Computed values

Crystal; Symmetry; Case; Method; Remark; Work function [eV]; lab value
Pd2Si; P-62m; (10-10) facet, outer planes as cut: Pd/Si/Pd/Pd at depths of 0.0/0.4/0.7/1.9 Å; rev-vdW-DF2; not checked against measurements; 4.9; Pd2Si (P-62m): work function 5.1 eV